ordered Hf0.5Zr0.5O2 (Pc), nearest-neighbor W_Hf–V_O pair, polar orthorhombic phase, Hf and Zr in alternate (001) planes, charge +2, on the O site with 2 Hf at 2.13 to 2.25 Å and 2 Zr at 2.13 to 2.26 Å, atom: Hf with 6 O at 2.01 to 2.22 Å, 2.4 Å from the defect
functional: r2SCAN
remark: the ground state's spin is unsure
net Bader charge on Hf in the ground state: 2.61 e
change in Hf Bader charge relative to the perfect crystal: -0.05 e

interstitial oxygen near the interface between amorphous Al2O3 and the underlying amorphous InGa3Zn2O8, site 0.2 Å deep on the a-Al2O3 side of interface 1, coordination 1 Ga + 1 O for q = +1, 2 Ga + 1 Zn for q = -2
functional: TASK
remark: one site in one model; the same calculation in HSE06 missed its lab check
+1/0 CTL referenced to the VBM of amorphous InGa3Zn2O8: 0.93 eV

reaction Ru(chd)* → Ru(cyclo[CH2CHCHCHCHCH])* + H* on Ru(10-15) precovered with 13.3 O per nm², 1.35 nm² cell, chd: 1,3-cyclohexadiene
functional: harmonic transition-state theory on optB88-vdW//rev-vdW-DF2
remark: the same calculation in rev-vdW-DF2 missed its lab check on clean surfaces' barriers; the layer rearranges into a higher form than its reference, and a lower one may exist; the barrier may be too high, as the path starts above the reactants' lowest state; the search may have missed a lower arrangement of the layer; the barrier may be too low, as DFT didn't follow the whole path
log10 kf(200 °C) in s⁻¹: 4.8
log10 kf(300 °C) in s⁻¹: 6.3
log10 kf(400 °C) in s⁻¹: 7.4
log10 kb (s⁻¹ per site, unit coverages) at 300 °C: 12.2

amorphous Al2O3 bearing OH, reconstructed and then loaded with 5.4 HCl per square nanometre, recoil ejection of AlCl3 from the surface, COM kick to AlCl3 along the outward normal, 1 Al-O bond to slab, group's Al at depth 1.57 Å from topmost atom, A_cell = 1.11 nm², T = 0 K
functional: r2SCAN molecular dynamics
remark: not checked against measurements; may be off, as the trajectory didn't conserve energy well; a learned potential made the glass; the threshold for a recoil of one of its atoms alone could be quite different
minimum recoil kinetic energy needed to escape the surface: 5.14 eV
threshold recoil energy normalized to the frozen-atom removal energy: 1.16

reaction Ni(tmeda)Cl2(g) + 5 SiH2Cl2(g) → NiSi(s) + tmeda(g) + 4 SiHCl3(g) + 3 H2(g), tmeda: tetramethylethylenediamine
functional: CCSD(T) with measured sublimation enthalpies and rev-vdW-DF2's formation energy of the solid
enthalpy change of the reaction at 298 K: -1.54 eV

substitutional Nb at a lattice site 4.6 Å below the stepped Ir(211) surface
functional: BEEF-vdW on rescaled rev-vdW-DF2 geometries
remark: the same calculation in rev-vdW-DF2 missed its lab check on pure metals
substitution energy of Nb for Ir relative to bulk Nb and bulk Ir: -1.81 eV

hexagonal lanthanum oxide (P-3m1), Sb_La, total magnetic moment 1 μB for q = -1 and 0 μB for q = -2, metastable configuration at q = -1
functional: r2SCAN
remark: one charge is never the lowest (negative U); one vibration describes it poorly; the host also self-traps holes; such values missed their lab check
photoluminescence linewidth at 0 K for recombination of a valence-band hole with the defect in charge state -2: 0.37 eV

Ga-N bond cleavage of cluster Ga(OH)2(H2O)-NHGa(OH)2(H2O) (modelling GaN) by aqueous oxalic acid, 3 added explicit waters, c(etchant) = 1 mol/L, via initial addition of the new group to the metal
functional: ωB97M-V/SMD//B3LYP-D4
remark: this method missed its lab check; rough, as its top isn't a saddle; the metal has fewer neighbors than in many solids, so may react far more easily than its film; the metal may hold too few waters; ωB97M-V's barriers on metals are below measured ones; forms with a further bridge, which can be much lower, were left out
free energy of activation ΔG_act (25 °C, max. rise from reactants or any prior minimum): 77.1 kJ mol⁻¹
log10(k_Eyring/s⁻¹) per bond at 25 °C with 1 mol/L etchant: -0.7

a-InGaO (In:Ga = 2:1), In atom (bonded to 7 O; to 6 O without the defect; 3.64 Å from the defect) at interstitial H (charge -1; as a hydroxyl; nearest metals In at 2.5 Å, In at 2.7 Å, In at 2.7 Å, In at 2.7 Å and In at 2.8 Å)
functional: r2SCAN
remark: not checked against measurements; a learned potential made the glass; metals trap two of the electrons, and in HSE06 such forms are almost never as stable as charge +1; includes a lasting rearrangement of the glass; without the cell's charged background, about 0.2 eV higher per unit of positive charge; with the core hole its sign may differ
initial-state indium 1s core-electron binding energy minus its mean value in the film without defects: 0.18 eV
initial-state In 1s core-level binding energy shift relative to the same atom in the defect-free structure: 0.22 eV

F⁻-induced Si-N bond rupture with NH4⁺ present in the Si(CH3)3-NHSiH3 cluster model of SiCN in aqueous media, 1 M pre-complexed etchant, +3 explicit H2O, associative route
functional: ωB97M-V/SMD//B3LYP-D4
remark: this method missed its lab check; ωB97M-V's Si-N barriers are far below those from measured etch rates
in vacuo electronic energy contribution to the free energy of activation at 25 °C: 71.7 kJ mol⁻¹
continuum solvation contribution to the Gibbs energy of activation at 25 °C: -50.5 kJ mol⁻¹
zero-point correction to the Gibbs free energy barrier at 25 °C: 1.8 kJ mol⁻¹
thermal enthalpy component of the free energy barrier at 25 °C: 4.8 kJ mol⁻¹
entropic contribution (−TΔS‡) to the Gibbs free energy of activation at 25 °C: 42.4 kJ mol⁻¹

(101) surface of α-cristobalite SiO2 with 4.9 Q³ silanols/nm², band of the Ru-C stretch of CH bonded to two C and Ru (2 modes per cell) at the reacting site before the step O-Ru(EtCp)* + N2H4 → O-Ru(NHNH2)* + EtCpH (earlier: Ru(EtCp)(dmpd) binds at O-H and loses dmpd as Hdmpd; dmpd = 2,4-dimethylpentadienyl), in-plane cell area of 1.6 nm²
functional: r2SCAN+rVV10
remark: not checked against measurements; less sure, as it couples to atoms that were held
IR band intensity per simulation cell (electric field along the surface normal): 8.2 km/mol

single Ge_ad on clean W2N(001) (β-Mo2N type, tetragonal)
functional: transition-state theory on rev-vdW-DF2
remark: the same calculation in r2SCAN+rVV10 missed its lab check on barriers; the surface is metastable, as it has a lower form
hopping rate per path in the easiest direction at 25 °C: 1.1e-11 s⁻¹
hopping rate per path in the easiest direction at 100 °C: 5.9e-07 s⁻¹
hopping rate per path in the easiest direction at 250 °C: 0.15 s⁻¹
hopping rate per path in the easiest direction at 400 °C: 150 s⁻¹

bixbyite indium oxide, nearest-neighbor Mg_In–Zr_In pair, charge +1, spin 1/2, on the In site with 6 O at a mean 2.18 Å and the In site with 6 O at a mean 2.19 Å, about C1 symmetry, nucleus: Zr with 6 O at 2.05 to 2.20 Å, part of the defect, 4.98 Å from the atom with the most spin
functional: r2SCAN on HSE06 geometries
e²qQ/h (⁹¹Zr): 33.6 MHz
integrated spin magnetization in the atom's Voronoi volume: 0.000 electrons

3C-SiC (F-43m), Zn on Si's site, 3C polytype, charge +1, spin 3/2, about Td symmetry
functional: HSE06
summed spin population Σρ(C): 2.67 electrons
summed spin population Σρ(Si): 0.10 electrons
summed spin population Σρ(Zn): 0.23 electrons

wurtzite gallium nitride (P63mc), Ag_Ga, charge -1, spin 1/2, about C3v symmetry, nucleus: N with 4 Ga at 1.94 to 1.96 Å, 3.04 Å from the atom with the most spin, mean of 3 alike
functional: HSE06
isotropic part of the nitrogen-14 hyperfine tensor: 2.99 MHz
axial part b of the ¹⁴N hyperfine interaction (A∥ = a_iso + 2b): 1.12 MHz
quadrupolar coupling constant CQ for nitrogen-14: 0.08 MHz
integrated spin magnetization in the atom's Voronoi volume: 0.019 electrons
site-projected net spin of s character (PAW sphere): 0.001 electrons
integrated p spin density inside the atomic PAW sphere: 0.014 electrons

clean monoclinic HfO2(001) slab, surface Hf atom (bonded to 6 O; 0.8 Å below the adsorbate-free surface's top heavy atom) beside intact adsorbed BF3, adsorbate coverage of 0.95 per nm²
functional: r2SCAN on r2SCAN+rVV10 geometries
remark: the surface is metastable, as it has a lower form; partly dissociated, with a bond stretched by over 18%; at best metastable, as a reacted form is lower; a bond of the surface opens
net Bader charge of the hafnium atom in the ground state: 2.66 e
atoms-in-molecules (AIM) charge on Hf with the core vacancy present and its charge counted: 2.80 e